Simulation summary

r2SCAN gives InSb (F-43m) (under [111] uniaxial tensile stress) a transverse strain along [1-10] at 1% tensile strain of -0.2 %, a transverse strain along [1-10] at 2.5% tensile strain of -0.5 %, a transverse strain along [1-10] at 5% tensile strain of -1.0 %, a transverse strain along [1-10] at 7.5% tensile strain of -1.4 %, a transverse strain along [1-10] at 10% tensile strain of -1.7 % and a transverse strain along [1-10] at 12.5% tensile strain of -1.9 %.
r²SCAN+rVV10 with HSE06 band edges predicts that Ta on Ge's site in alpha-GeTe (R3m) (remark: a further charge may be stable; this method missed its lab check) has a lower limit of the stable charge states of -1 e.
HSE06 ΔSCF on r²SCAN geometries gives a substitutional Zn impurity at the Ti site in rutile TiO2 (charge 0, atom: Zn with 5 O at 1.97 to 2.04 Å, part of the defect) (remark: such values missed their lab check, which had only other elements) a Zn 2p binding energy minus that of zinc substituting for titanium in charge state -2 of 0.38 eV.
ωB97M(2)//PBE0-D3(BJ) predicts that the gas-phase reaction BMe3(OMe2) → BMe3 + Me2O (remark: this method missed its lab check) has a BDE at 298 K of 23.1 kJ/mol.
RPBE predicts that Cl in bcc Mo (lattice diffusion) (remark: the same calculation in r2SCAN missed its lab check) has a migration barrier of the Cl interstitial or interstitialcy of 0.08 eV.
ωB97M-V/SMD//B3LYP-D4 gives the aqueous cleavage of the Si-Si bond of Si(OSiH3)(SiH3)(OH)-SiH3 (a cluster model of silicon with oxygen) by water (associative mechanism, in pure water, 3 extra water molecules treated explicitly) (remark: this method missed its lab check) a Gibbs free energy of association of the separated reactants into the reactant complex at 25 °C of 17.3 kJ/mol, a relative free energy ΔG of the adduct IM1 at 25 °C (separated reactants taken as zero) of 84.3 kJ/mol, a Gibbs free energy of TS2 (Si–Si bond cleavage) relative to the separated reactants at 25 °C of 87.7 kJ/mol, a G(INT2) − G(separated reactants) at 25 °C (bond broken, new group on the center) of 70.6 kJ/mol and a relative Gibbs energy of the post-reaction complex (25 °C, separated reactants as zero) of -101.7 kJ/mol.
ωB97X-D3(BJ) predicts that the gas-phase silylation SiH3N(CH3)2 + Si2H6 → CH3N(CH3)SiH2SiH3 + SiH4 has a Si-Si distance (new bond in the first product) of 2.33 Å, a Si-Si Mayer bond order (new bond in the first product) of 0.94, a Hirshfeld charge q(Si) at the first product's reaction site of 0.26 e, a new Si–H bond length in the second product of 1.48 angstrom, a second-product Mayer bond order for the newly created Si–H bond of 0.96 and a net charge on Si in the second product from Hirshfeld population analysis of 0.29 e.
PBEsol on rescaled r²SCAN geometries gives an unsupported (110) film with a thickness of 0.67 nm, made of Rh (Fm-3m) (slab of 5 atomic layers, ordered N adlayer (9.8 atoms/nm²) on the top surface) (remark: this method missed its lab check on elements' work functions) a WF (avg. of top and bottom faces) of 4.74 eV.
r²SCAN+rVV10//rev-vdW-DF2 gives the reaction SiCl* + H* → HCl* + Si* on Si-terminated C49-TiSi2(021) (axes a < c < b) (remark: the same calculation in rev-vdW-DF2 missed its lab check) an activation barrier from reactants adsorbed at infinite separation of 1.95 eV.
r²SCAN+rVV10 predicts that Ir_n (n = 4) on an α-cristobalite SiO2(101) slab carrying 4.9 surface NH2 groups/nm² (minimum-energy piled-up or vertical arrangement) (remark: may include a change of the surface itself; the surface is metastable, as it has a lower form) has a shortest intracluster Ir–Ir distance of 2.29 angstrom, a nearest-neighbor distance to a surface N atom of 2.15 angstrom, a net atomic charge summed over the cluster, Bader method of -0.25 e, a total Hirshfeld spin moment of the cluster of 2.0 μ_B and an adhesion energy relative to the free cluster frozen in its supported geometry (positive = bound) of 3.03 eV.
transition-state theory on HSE06-D3(BJ)//r²SCAN+rVV10 predicts that tricarbonyl(trimethylenemethane)ruthenium adsorbed on a full inhibitor layer of butylphosphonic acid (bound by BuPO3H2 + H* → PC4H10O3* + H2; 5.1 per nm²), less one molecule per cell, on Si(100)-(2×1):H with one H per dimer atom (at a gas pressure of 10 Pa, in a 1.18 nm² simulation cell) (remark: not checked against measurements; with estimated vibrations) has a log10(θ) at adsorption-desorption equilibrium for the intact molecule, 250 °C, reactions ignored of -9.3.
r2SCAN predicts that an In atom (bonded to 6 O; 3.03 Å from the defect) at interstitial H (charge +1; as a hydroxyl; nearest metals In at 2.5 Å, In at 2.6 Å, In at 2.7 Å, In at 2.9 Å and In at 3.0 Å) in amorphous In-Zn-O with In:Zn = 5:1 (remark: not checked against measurements; a learned potential made the glass; without the cell's charged background, about 0.2 eV higher per unit of positive charge; with the core hole its sign may differ) has an initial-state In 1s core-level binding energy shift relative to the In average in the defect-free film of -0.27 eV and an initial-state contribution to the In 1s binding energy shift, referenced to the same atom with no defect present of -0.03 eV.
CCSD(T)//ωB97X-D3(BJ) gives the gas-phase ion-pair formation e⁻ + SiMe3(SMe) → SiMe2(SMe)⁺ + CH3⁻ + e⁻ (remark: not checked against measurements) a reaction threshold energy from thermochemistry at 0 K of 9.86 eV.
r2SCAN gives the Σ3 (552)/(112)[1-10] ATGB in CsCl-type RhAl a radius of the largest sphere that contains no nucleus of 2.16 angstrom.
HSE06 on r²SCAN geometries gives an In atom (with a share of the trapped electrons; neighbours O at 2.14, 2.25, 2.26, 2.29 and 2.46 Å; nearest metal Zn at 2.69 Å; 1.94 Å from the defect) at an O vacancy (charge 0; the missing O was bonded to 1 In and 3 Zn; nearest metals Zn at 1.6 Å, Zn at 1.8 Å, In at 1.9 Å, Zn at 2.5 Å and Ga at 3.3 Å) in amorphous InGaZnO4 (remark: such values missed their lab check, which had only other elements; a learned potential made the glass) a quadrupole coupling constant C_Q of ¹¹⁵In of -240 MHz and an electric field gradient asymmetry parameter of 0.60.
rev-vdW-DF2 predicts that SiClF3* on the Si-terminated RhSi(011) surface (MnP structure type, axes b < a < c) (remark: this method missed its lab check on binding energies) has an adsorption Gibbs free energy ΔG_ads(T, p) at T = 200 °C and p = 10 Pa, harmonic approximation of 0.86 eV, an adsorption Gibbs free energy ΔG_ads(T, p) at T = 300 °C and p = 10 Pa, harmonic approximation of 1.08 eV and an adsorption Gibbs free energy ΔG_ads(T, p) at T = 400 °C and p = 10 Pa, harmonic approximation of 1.31 eV.
r²SCAN with spin–orbit coupling + Boltzmann transport with a constant mean free path gives MgCuSn (F-43m) (r2SCAN structure) (remark: the same calculation in r2SCAN missed its lab check) an effective carrier density derived from the magnitude of the averaged Hall coefficient at 295 K of 3.11 ×10²² cm⁻³ and a Hall mobility at 295 K divided by the mean free path in nm of 1.84 cm² V⁻¹ s⁻¹.
r2SCAN predicts that interstitial Pd diffusion in zinc-blende Si0.5Ge0.5 (F-43m) (an ordered alloy, path: the lowest for long-range travel, charge 0) (remark: not checked against measurements) has a migration barrier at a hydrostatic volumetric strain of -1.5% of 0.310 eV, a migration barrier at a hydrostatic volumetric strain of +1.5% of 0.319 eV, a migration energy at -2% biaxial strain in the (001) plane for the most favorable orientation of 0.298 eV, a migration energy at +2% biaxial strain in the (001) plane for the most favorable orientation of 0.314 eV, a minimum hopping barrier among orientations at ε = -1% under uniaxial stress σ ∥ [110] of 0.298 eV and a minimum hopping barrier among orientations at ε = +1% under uniaxial stress σ ∥ [110] of 0.304 eV.
r2SCAN predicts that Pca2₁ HfO2 with 3.12% Ca on cation sites, compensated by vacancies on 1.56% of O sites ((111) film, in-plane biaxial strain 0%, a single quasi-random Hf31CaO63 configuration) (remark: not checked against measurements) has a lattice parameter a of 5.250 angstrom, a b of 5.036 angstrom and a lattice constant c of 5.078 angstrom.
r²SCAN+rVV10 predicts that an isolated slab with 16 metal-atom layers built from bulk P21/c Hf0.5Zr0.5O2 in the (110) orientation (interleaved Hf and Zr atomic planes, adsorbate-free) (remark: this method missed its lab check) has a percentage change from bulk in the separation of cation layers 1 and 2 (labelled from the surface whose vacuum level is higher) of -16.5 %, a percentage change from bulk in the separation of cation layers 2 and 3 (labelled from the surface whose vacuum level is higher) of 7.2 %, a percentage change from bulk in the separation of cation layers 3 and 4 (labelled from the surface whose vacuum level is higher) of -4.3 %, a percentage change from bulk in the separation of cation layers 4 and 5 (labelled from the surface whose vacuum level is higher) of 1.6 %, a percentage change from bulk in the separation of cation layers 5 and 6 (labelled from the surface whose vacuum level is higher) of -0.9 % and a percentage change from bulk in the separation of cation layers 6 and 7 (labelled from the surface whose vacuum level is higher) of 0.3 %.
rev-vdW-DF2 predicts that the reaction CHCHCHCHC* → CHCCHCHC* + H* on W(110) (remark: not checked against measurements) has a reaction energy E_rxn, non-interacting separate adsorbates of -0.84 eV.
PBEsol (partly with r²SCAN force constants) + T-matrix and Boltzmann transport gives a substitutional F impurity at the O site in α-Ga2O3 (defects of charge +1 at 1×10²⁰ cm⁻³, no scattering by free electrons or holes, mean over crystal directions) (remark: the same calculation in r2SCAN missed its lab check on dopants that give free carriers; the defect's scattering is probably a little low) a lattice thermal conductivity κ_L at room temperature including only the force-constant perturbation of the defect of 14.8 W/m·K.
HSE06 at r²SCAN's lattice gives a defect pair of a missing Sn atom and H in an interstitial position in tetragonal rutile SnO2 (charge -3, C1 but nearly Cs symmetry, local vibrational mode: the 2nd highest of 3 found about its light atoms, a bend or wag of H across its bond to O) (remark: further local modes may be missing) a mode frequency (harmonic) of 1123 cm⁻¹.
transition-state theory on rev-vdW-DF2//r²SCAN+rVV10 predicts that the reaction O-H* + RuO4 → O* and (RuO4·H)* on non-crystalline RuO2 skin on Ru(0001) carrying 3.8 OH groups per nm² (native oxide of ruthenium, modelled) (at a gas pressure of 10 Pa, in a 1.57 nm² simulation cell) (remark: this method missed its lab check on sticking probabilities; a structure isn't fully relaxed; includes a rearrangement of the surface; its electronic state is in doubt; one patch of a glass that a learned potential made; other bonds change too; the product can fall back, so it assumes a further step that takes 1 s; with estimated vibrations) has a log10 of the net turnover frequency in s⁻¹ at 150 °C, neglecting competing reactions of -10.4, a log10 of the net turnover frequency in s⁻¹ at 250 °C, neglecting competing reactions of -8.5, a log10 of the net turnover frequency in s⁻¹ at 350 °C, neglecting competing reactions of -8.1 and a log10 of the net turnover frequency in s⁻¹ at 450 °C, neglecting competing reactions of -8.9.
HSE06 gives N-doped amorphous Ga-Zn-O (one N_O, Ga:Zn = 2:1) (at an O position whose bonds measured 1.85 and 1.92 Å to Ga and 2.20 and 2.24 Å to Zn before the defect was created) (remark: a learned potential made the glass; not checked against measurements, and a related check on crystals missed; a single hole may be bound too weakly; one site in one model; may include the glass's own relaxation) a (0/+1) charge transition level below the CBM of 1.57 eV, a (-1/0) charge transition level below the CBM of 1.38 eV, a (0/+1) charge transition level above the VBM of 1.70 eV and a (-1/0) charge transition level above the VBM of 1.89 eV.
rev-vdW-DF2 gives cyclo[C(CH2CH3)CH2CH2CHCH] adsorbed on Al/Ni-terminated NiAl(110) a smallest bond length between C of the adsorbate and Al of the surface of 2.11 angstrom and a longest intra-adsorbate C-C bond length of 1.54 angstrom.
rev-vdW-DF2 predicts that IrO(chd)* dissociation to IrO* + chd* on the (211) surface of iridium (chd: 1,3-cyclohexadiene) (remark: this method puts whole depositions too far uphill) has a reaction energy E_rxn, non-interacting separate adsorbates of -1.19 eV.
r2SCAN gives (110) cleavage of CdTe (F-43m) (remark: this method missed its lab check; leaves out plastic flow and lattice trapping) a minimum Griffith mode-I fracture toughness over crack-front directions of 0.147 MPa m^0.5 and an ideally brittle (Griffith) mode I toughness, maximised over crack front orientation of 0.161 MPa m^0.5.
transition-state theory on rev-vdW-DF2//r²SCAN+rVV10 gives the reaction H2 → H* + H* (with one H going to the surface's N) on bare cubic TaN(100), distorted (at a gas pressure of 10 Pa, in a 1.54 nm² simulation cell) (remark: r2SCAN+rVV10 missed its lab check on barriers; a structure isn't fully relaxed; its electronic state is in doubt; the ideal slab's distortion is peculiar to this cell; the product can fall back, so it assumes a further step that takes 1 s; with estimated vibrations) a log10 of the net turnover frequency in s⁻¹ at 150 °C, neglecting competing reactions of -7.8, a log10 of the net turnover frequency in s⁻¹ at 250 °C, neglecting competing reactions of -8.3, a log10 of the net turnover frequency in s⁻¹ at 350 °C, neglecting competing reactions of -8.7 and a log10 of the net turnover frequency in s⁻¹ at 450 °C, neglecting competing reactions of -8.9.
ωB97M-V//ωB97X-D3(BJ) gives gaseous Rh(C2H4) (name: (ethylene)rhodium) (remark: spin-contaminated) a weight of Rh-centered 5s orbitals in the relaxed anion's excess-electron orbital of 68 %, a weight of Rh-centered 4d orbitals in the relaxed anion's excess-electron orbital of 20 %, a fraction of the relaxed anion's excess-electron orbital outside the occupied free-atom shells of 9 % and an excess-electron orbital RMS radius (optimised anion) of 2.6 angstrom.
harmonic transition-state theory on optB88-vdW//rev-vdW-DF2 predicts that the reaction TiBr4* + SiH3* → TiBr3* + SiH3Br* on Si-terminated TiSi(210) (axes b < c < a) (remark: the same calculation in rev-vdW-DF2 missed its lab check on barriers; a lower minimum lies just before the saddle) has a log₁₀(k_1/s⁻¹), forward step, per site with θ = 1 for each adsorbed reactant, T = 200 °C of 5.3, a log₁₀(k_1/s⁻¹), forward step, per site with θ = 1 for each adsorbed reactant, T = 300 °C of 6.6 and a log₁₀(k_1/s⁻¹), forward step, per site with θ = 1 for each adsorbed reactant, T = 400 °C of 7.6.
r2SCAN predicts that an O atom (bonded to 4 In; 3.67 Å from the defect) at an O vacancy (charge 0; the missing O was bonded to 2 In and 2 Zn; nearest metals In at 2.1 Å, Zn at 2.1 Å, Zn at 2.6 Å, In at 3.2 Å and In at 3.5 Å) in amorphous In-Ga-Zn oxide (In:Ga:Zn = 4:2:3) (remark: not checked against measurements; a learned potential made the glass; it may ionize in a larger cell; includes a lasting rearrangement of the glass; with the core hole its sign may differ) has an initial-state O 1s core-level binding energy shift relative to the O average in the defect-free film of 0.28 eV and an initial-state contribution to the O 1s binding energy shift, referenced to the same atom with no defect present of -0.14 eV.